DFT results

With optPBE-vdW, we obtain for triclinic Au-Cu-Sn compound AuCuSn2 (space group #2) a DOS near E_F (about ±0.4 eV) of 0.368 states/eV per atom. Calculations on a neutral vacant zinc site in monoclinic Ca-Ag-Zn compound CaAg8Zn4 (space group #12) (cell size N_atoms = 26) with DFT (LDA) yield a DOS near E_F (about ±0.4 eV) of 0.327 states/eV per atom. Calculations on a sheet of Ge9S9AsSe8 (far pair) with DFT-r2SCAN yield a DOS near E_F (about ±0.4 eV) of 0.021 states/eV per atom. With DFT (LDA), we obtain for monoclinic AlIn2N2Sb (space group #8) a DOS near E_F (about ±0.4 eV) of 0.164 states/eV per atom. Calculations on MgLa2Si2 (space group P4/mbm) with DFT-PBEsol yield a DOS near E_F (about ±0.4 eV) of 0.461 states/eV per atom. With DFT-r2SCAN, we obtain for monoclinic In3AsSb2 (space group #12) a DOS near E_F (about ±0.4 eV) of 0.349 states/eV per atom. Calculations on a lithium substitutional on rhodium in L12 TaRh3 (space group #221) (1 out of 24) with HSE12 yield a DOS near E_F (about ±0.4 eV) of 0.334 states/eV per atom. With DFT (LDA), we obtain for tetragonal platinum silver selenide Pt2AgSe4 (space group #141) a DOS near E_F (about ±0.4 eV) of 0.438 states/eV per atom. With optB88-vdW, we obtain for monoclinic zirconium palladium platinum germanide Zr4Pd3PtGe4 (space group #6) a DOS near E_F (about ±0.4 eV) of 0.320 states/eV per atom. With rev-vdW-DF2, we obtain for orthorhombic Y-Pt-Al compound Y4PtAl3 (space group #25) a DOS near E_F (about ±0.4 eV) of 0.882 states/eV per atom. Calculations on trigonal Y-Ag-Al compound Y3Ag2Al (space group #164) with MS-B86bl yield a DOS near E_F (about ±0.4 eV) of 0.723 states/eV per atom. With HSE12, we obtain for Ir substituting for Co in CoAlSi (space group F-43m) (1 in 8) a DOS near E_F (about ±0.4 eV) of 0.424 states/eV per atom. Calculations on a hafnium substitutional on zirconium (6-fold site) in tetragonal zirconium germanide Zr3Ge2 (space group #127) (x_Hf = 16.7%) with r2SCAN+SOC yield a DOS near E_F (about ±0.4 eV) of 0.672 states/eV per atom. With SOGGA, we obtain for neutral hydrogen in an interstitial position in tetragonal Ca-Sc-Pt-Al compound CaScPt2Al (space group #119) (cell size N_atoms = 25) a DOS near E_F (about ±0.4 eV) of 0.535 states/eV per atom. With DFT-r2SCAN, we obtain for a nitrogen substitutional on carbon (site 2 of 6) in trigonal titanium tantalum aluminum carbide Ti2Ta2AlC3 (space group #156) (x_N = 4.17%) a DOS near E_F (about ±0.4 eV) of 0.270 states/eV per atom. Calculations on a molybdenum substitutional on zirconium (14-fold site) in tetragonal zirconium indium nitride Zr4In2N (space group #141) (1 out of 16) with DFT-PBEsol yield a DOS near E_F (about ±0.4 eV) of 0.642 states/eV per atom. Calculations on a neutral Au vacancy (site 2 of 3) in Zr4Au3In (space group P4/mmm) (32-atom cell) with DFT-HSE06 yield a DOS near E_F (about ±0.4 eV) of 0.813 states/eV per atom. With DFT-r2SCAN, we obtain for orthorhombic francium palladium arsenide Fr2PdAs (space group #38) a DOS near E_F (about ±0.4 eV) of 0.557 states/eV per atom. Calculations on a zinc substitutional on silver in tetragonal La-Ag-Al compound LaAg2Al2 (space group #139) (1 out of 10) with DFT-PBEsol yield a DOS near E_F (about ±0.4 eV) of 0.605 states/eV per atom. Calculations on a copper substitutional on nickel (next to 1 Ge, 3 Ni, 6 Ru and 4 Si) in trigonal Ru2Ni5Ge2Si2 (space group #156) (1 out of 15) with DFT-r2SCAN yield a DOS near E_F (about ±0.4 eV) of 0.502 states/eV per atom. With HSE12s, we obtain for a neutral zirconium-on-gallium antisite defect in tetragonal Zr-Cu-Ga compound Zr4CuGa (space group #97) (cell size N_atoms = 24) a DOS near E_F (about ±0.4 eV) of 0.799 states/eV per atom. With DFT-PBEsol, we obtain for a neutral Pt vacancy (5-fold site) in Zr2RuPt3Si4 (space group P-4m2) (30-atom cell) a DOS near E_F (about ±0.4 eV) of 0.339 states/eV per atom. With DFT-r2SCAN, we obtain for RuPt (space group C2/m) a DOS near E_F (about ±0.4 eV) of 0.968 states/eV per atom. With SOGGA, we obtain for a germanium substitutional on sulfur (site 3 of 3) in enargite-type Cu3SbS4 (1 out of 16) a DOS near E_F (about ±0.4 eV) of 0.376 states/eV per atom. With DFT (LDA), we obtain for a neutral Ga vacancy (site 2 of 3) in Sc2RhGa8 (space group Cmmm) (33-atom cell) a DOS near E_F (about ±0.4 eV) of 0.359 states/eV per atom. With r2SCAN+SOC, we obtain for U2Pt2Sn (space group P4/mbm) a DOS near E_F (about ±0.4 eV) of 1.299 states/eV per atom, a highest spin moment of any atom of 2.055 μB and a magnitude of the largest atomic orbital magnetic moment of 1.398 μB. With DFT-HSE06, we obtain for a neutral selenium-on-boron antisite defect in tetragonal Y5BSe4 (space group #87) (cell size N_atoms = 40) a DOS near E_F (about ±0.4 eV) of 0.312 states/eV per atom. Calculations on a neutral lanthanum-on-scandium antisite defect in tetragonal La2Sc2Ge2N (space group #139) (cell size N_atoms = 35) with BLYP yield a DOS near E_F (about ±0.4 eV) of 0.651 states/eV per atom. With LDA+SOC, we obtain for a neutral plutonium-on-rhodium antisite defect in cubic Pu-Rh compound PuRh3 (space group #221) (cell size N_atoms = 32) a DOS near E_F (about ±0.4 eV) of 2.001 states/eV per atom, a total spin moment per cell of 26.69 μB, a highest spin moment of any atom of 3.480 μB and a magnitude of the largest atomic orbital magnetic moment of 2.713 μB. With DFT-r2SCAN, we obtain for a neutral vacant rhodium site in hexagonal Ti-Ir-Rh compound Ti2Ir3Rh3 (space group #187) (cell size N_atoms = 24) a DOS near E_F (about ±0.4 eV) of 0.791 states/eV per atom. Calculations on a platinum substitutional on gold in tetragonal Ca-Au-Cd compound CaAu4Cd2 (space group #139) (1 out of 16) with DFT-HSE06 yield a DOS near E_F (about ±0.4 eV) of 0.263 states/eV per atom. With optB88-vdW, we obtain for a neutral vacant magnesium site (site 2 of 3) in tetragonal Sr-Mg-Al compound SrMg6Al2 (space group #123) (cell size N_atoms = 72) a DOS near E_F (about ±0.4 eV) of 0.470 states/eV per atom.